r2SCAN meta-GGA predicts that a substitutional Mg dopant neighboring a C self-interstitial (Mg$_\text{C}$–C$_\text{i}$) in C [Fd$\bar{3}$m, no. 227] (charge -2, C1 but nearly Cs symmetry, local vibrational mode: the highest of 2 found about its light atoms, mostly of atoms other than the defect's C) (remark: the defect has a further local mode, which wasn't calculated) has a ¹²C→¹³C isotope shift of the harmonic frequency at a nearby C atom of -34.6 1/cm. CCSD(T)//ωB97X-D3(BJ) predicts that the gas-phase dissociation ReO2F3 → ReO2F2 + F (remark: not checked against measurements; some of this molecule's thresholds have a large triples correction) has a 0 K bond dissociation energy of 4.13 eV. ωB97M-V//ωB97X-D3(BJ) gives the reactant complex of the gas-phase reaction Hf(CH3O)3Cp + SiH(OSiH3)3 → HfH(CH3O)2Cp + Si(OCH3)(OSiH3)3 (singlet; second reactant: a molecular model of a hydride; surface modeled: silica) (remark: not checked against measurements) an enthalpy change from the free reactants at 298 K of -66.7 kJ/mol. r2SCAN meta-GGA gives a Ga atom (bonded to 4 O; 3.03 Å from the defect) at an O vacancy with one H 2.6 Å away (charge -1; as H on metal; the missing O was bonded to 2 In and 1 Ga; the metals nearest to the vacant site are Ga at 1.6 Å, In at 1.9 Å, In at 2.0 Å, Ga at 3.6 Å and In at 3.7 Å) in amorphous In-Ga mixed oxide with a molar In-to-Ga ratio of 1:1 (remark: not checked against measurements; a learned potential made the glass; metals trap two of the electrons, and in HSE06 such forms are almost never as stable as charge +1; without the cell's charged background, about 0.2 eV higher per unit of positive charge; with the core hole its sign may differ) an initial-state chemical shift of the Ga 1s binding energy from its mean in the defect-free film of -0.30 eV and a change in the atom's initial-state Ga 1s binding energy on introducing the defect of -0.06 eV. ωB97M-V/C-PCM//B3LYP-D4 gives water-driven Si-N bond cleavage of SiF$_2$-NH in cyclic SiF$_2$NH(SiH$_2$NH) (SiNx cluster) in aqueous solution (3 additional explicit water molecules, pure water, associative mechanism) (remark: this method missed its lab check) a free energy of the product complex with respect to the isolated reactants at 25 °C of -114.8 kJ/mol. rev-vdW-DF2 predicts that the reaction Ru(chd)(CO)* → Ru(chd)* + CO* on Ru/Si-terminated CsCl-type RuSi(110) precovered with 14.4 Si per nm² (0.97 nm² cell, chd: 1,3-cyclohexadiene) (remark: this method missed its lab check on clean surfaces' barriers; the saddle has no imaginary mode on a rigid slab) has a transition-state energy relative to that on the clean surface, both referenced to the gas phase of 0.47 eV. HSE06 hybrid DFT predicts that Ta on Hf's site in HfO2 [Pca21] (charge 0, spin 1/2, about C1 symmetry, nucleus: O with 2 Hf at 2.04 to 2.15 Å and 1 Ta at 2.10 Å, 2.1 Å from the atom with the most spin) (remark: the electron may be partly the host's own) has a ¹⁷O isotropic hyperfine coupling constant of 3.53 MHz, a ¹⁷O anisotropic hfi parameter (A∥ − a)/2 of -2.22 MHz, a ¹⁷O nuclear quadrupole coupling e²Qq/h of 2.31 MHz, a η of 0.84, a net unpaired spin inside the atomic Voronoi polyhedron of 0.025 electrons and a local s-channel spin population (PAW-sphere projection) of -0.001 electrons. r2SCAN meta-GGA gives a Sn-on-Ga substitution neighboring a Ga vacancy (Sn$_\text{Ga}$–V$_\text{Ga}$) in zinc-blende GaAs (total spin moment of 1 μB in the -1 charge state and 0 μB in the -2 charge state) (remark: depends on the cell's size) a mass-weighted structural difference ΔQ = (Σ m$_i$ ΔR_i²)^½ between charge states -1 and -2 of 2.14 amu^½ Å and a ΔR$_{max}$ between charge states -1 and -2 of 0.12 Å.